DFT results

Formula & Method & Remark & Result \\
\hline
tetragonal Mn$_{3}$Ga(112) on top of tetragonal Ag$_{4}$SiO$_{4}$(110) & r²SCAN+rVV10 & this method failed a lab check: work of separation & interfacial work of separation 2.45 J m⁻² \\
NiAl(110)/NbB(010) stack & r²SCAN+rVV10 & - & interfacial work of separation 3.80 J m⁻²; work of adhesion (capped at twice the metal surface energy) 3.80 J m⁻²; θ$_{c}$ 25 °; interface distance d$_{int}$ 2.13 angstrom \\
P4/mmm BaNb7O9(001) on Fm-3m ScS(100) & r²SCAN+rVV10 & - & interfacial work of separation 1.23 J m⁻²; minimum interfacial distance 2.16 angstrom; ΔΦ (film relative to the substrate) 0.13 eV \\
Fm-3m HfN(100) on P63/mmc BN(0001) & r²SCAN+rVV10 & this method failed a lab check: work of separation & interfacial work of separation 0.54 J m⁻² \\
monoclinic AlNbO$_{4}$(110) on top of cubic PbSe(110) & r²SCAN+rVV10 & - & interfacial work of separation 0.86 J m⁻²; minimum interfacial distance 2.35 angstrom; interface dipole Δ 0.51 eV \\
cubic LaN(100) on top of cubic SiGe(110) & r²SCAN+rVV10 & - & interfacial work of separation 1.35 J m⁻²; minimum interfacial distance 1.71 angstrom; interface dipole Δ -2.48 eV \\
cubic ScPt$_{3}$(100) on top of tetragonal HfO$_{2}$(001) & r²SCAN+rVV10 & this method failed a lab check: work of separation & interfacial work of separation 1.97 J m⁻² \\
hexagonal Ti(10-10) on top of tetragonal AcOCl(001) & r²SCAN+rVV10 & this method failed a lab check: work of separation & interfacial work of separation 1.00 J m⁻² \\
Fm-3m ScSb(100) on R-3m B6P(10-11) & r²SCAN+rVV10 & this method failed a lab check: work of separation & interfacial work of separation 1.46 J m⁻² \\
Pb(111) on NaF(001) (rock salt structure) & r²SCAN+rVV10 & this method failed a lab check: a work of adhesion's change between two substrates & interfacial work of separation 0.27 J m⁻²; work of adhesion (capped at twice the metal surface energy) 0.27 J m⁻²; θ$_{c}$ 115 ° \\
Hf(0001)/MoN(10−11) stack & r²SCAN+rVV10 & this method failed its lab check & interfacial work of separation 4.72 J m⁻²; work of adhesion (capped at twice the metal surface energy) 4.33 J m⁻²; θ$_{c}$ 0 ° \\
CsCl-type ThTe(110) on top of tetragonal BaTiO$_{3}$(100) & r²SCAN+rVV10 & this method failed a lab check: work of separation & interfacial work of separation 2.36 J m⁻² \\
Na(110)/NiSi$_{2}$(110) stack & r²SCAN+rVV10 & - & interfacial work of separation 1.44 J m⁻²; work of adhesion (capped at twice the metal surface energy) 0.53 J m⁻²; θ$_{c}$ 0 °; interface distance d$_{int}$ 2.23 angstrom \\
P-31m Ta2N(0001) on P6/mmm TaB2(0001) & r²SCAN+rVV10 & - & interfacial work of separation 7.47 J m⁻²; minimum interfacial distance 2.37 angstrom; ΔΦ (film relative to the substrate) -1.44 eV \\
P213 CoSi(100) on I41/amd GdVO4(110) & r²SCAN+rVV10 & this method failed a lab check: work of separation & interfacial work of separation 1.07 J m⁻² \\
rhombohedral Sr$_{3}$P$_{2}$O$_{8}$(0001) on top of TiO$_{2}$(101) [P4$_{2}$/mnm] & r²SCAN+rVV10 & - & interfacial work of separation 0.57 J m⁻²; minimum interfacial distance 2.67 angstrom; interface dipole Δ -0.46 eV \\
half-Heusler YNiSb(110) on top of cubic SrS(100) & r²SCAN+rVV10 & - & interfacial work of separation 0.83 J m⁻²; minimum interfacial distance 2.82 angstrom; interface dipole Δ 0.96 eV \\
rhombohedral KNdTe$_{2}$(10-11) on top of monoclinic Ag$_{2}$ZnSiO$_{4}$(010) & r²SCAN+rVV10 & - & interfacial work of separation 0.88 J m⁻²; minimum interfacial distance 2.36 angstrom; interface dipole Δ -0.83 eV \\
tetragonal ZnCN$_{2}$(110) on top of tetragonal InGaAs$_{2}$(100) [zincblende (110)] & r²SCAN+rVV10 & - & interfacial work of separation 0.71 J m⁻²; minimum interfacial distance 2.35 angstrom; interface dipole Δ 0.60 eV \\
fcc Ni(111) on top of bcc Mo(111) & r²SCAN+rVV10 & - & interfacial work of separation 4.71 J m⁻²; minimum interfacial distance 2.53 angstrom; ΔΦ (film relative to the substrate) 0.74 eV \\
cubic ScPd$_{3}$(110) on top of orthorhombic Sr$_{3}$As$_{4}$(010) & r²SCAN+rVV10 & this method failed a lab check: work of separation & interfacial work of separation 1.96 J m⁻² \\
Pnma NiGe(001) on I-42m NiSi3P4(100) & r²SCAN+rVV10 & this method failed a lab check: work of separation & interfacial work of separation 2.01 J m⁻² \\
D03 LaMg$_{3}$(100) on top of hexagonal Mg(10-10) & r²SCAN+rVV10 & - & interfacial work of separation 1.55 J m⁻²; minimum interfacial distance 2.88 angstrom; ΔΦ (film relative to the substrate) -0.45 eV \\
orthorhombic ScGe$_{2}$(010) on top of α-BaCu$_{2}$S$_{2}$(001) & r²SCAN+rVV10 & this method failed a lab check: work of separation & interfacial work of separation 1.89 J m⁻² \\